First-principles data

crystal	symmetry	case	functional	remark	result
ordered Sb2S1.5Te1.5	C2/m	-	LDA	-	length of lattice vector a 19.05 Å; unit cell dimension b 4.062 Å; c lattice constant 7.024 Å; ρ 5.936 g cm⁻³; avg. NN distance rNN 2.780 Å; lattice parameter β (conventional cell) 96.16 deg
AlGa2InO6	R3	uniaxial strain ε = -1.5% along [1-100]	PBEsol	-	average electron effective mass 0.25 m0
PbGeSi2O8	P3	-	revTPSS	doubtful: it includes the strain energy of another functional's geometry	E_f -1.85 eV atom⁻¹
Bi2Sb2Se3Te3	Pm	-0.5% isotropic strain within the (001) plane	r2SCAN+rVV10	-	calculated minimum vertical band gap 0.325 eV
Sn2SSe	Imma	-	HSE06	doubtful: it includes the strain energy of another functional's geometry	energy per atom referenced to the R-3m atomic arrangement 4.710 meV atom⁻¹
HfMo	Pm-3m	-	PET-OMat-S (machine-learned potential)	-	E_f 0.02 eV atom⁻¹
NbZrCN	R3m	+1% isotropic strain within the (0001) plane	PBE	-	V/N 12.0 A^3/atom
ordered AlP0.75As0.25	I-42m	-	HSE06@PBE	-	calculated minimum vertical band gap 2.223 eV
Mo4S4SeTe3	P3m1	shear strain of +1.5% between the [11-20] and [1-100] directions	PBE+D3(BJ)	-	E_strained − E_unstrained 1.024 meV atom⁻¹; stress in shear 1.106 GPa
Hf2ZrTiO8	C222	+1.6% uniaxial strain along [001]	r2SCAN	-	maximum distance from Ti to its first-shell neighbors 2.035 Å; average Poisson strain -0.667 %
Sn2CuAuNi4	Amm2	uniaxial strain ε = -0.5% along [100]	PBEsol	-	length of lattice vector a 4.284 Å; unit cell dimension b 5.659 Å; c lattice constant 8.973 Å; ρ 11.19 g cm⁻³; avg. NN distance rNN 2.564 Å; d_min(Cu–first shell) 2.548 Å
TaGe	F-43m	-	MACE-MPA-0 (machine-learned potential)	-	V/N 24.2 A^3/atom
RuNb	P6_3/mmc	-	PBE	doubtful: it includes the strain energy of another functional's geometry	E_f 0.17 eV atom⁻¹
ReVNb2	P2/m	uniaxial strain ε = +2% along [010]	PET-OMat-S (machine-learned potential)	-	lowest q = 0 optical phonon frequency ν_opt (minus sign if imaginary) 139.8 cm-1
AlGaIn2O6	P-6m2	-	PBEsol	-	elastic stiffness constant C33 298.2 GPa; elastic stiffness constant C44 101.9 GPa; Poisson's ratio from the Hill-averaged bulk and shear moduli 0.311; polycrystalline longitudinal sound velocity 6.960 km/s; transverse acoustic velocity vT in polycrystalline form 3.645 km/s; Debye temperature derived from elastic moduli 541.6 K
Ta3HfSi4	Pm	-	PBE	doubtful: it includes the strain energy of another functional's geometry	E_f -0.49 eV atom⁻¹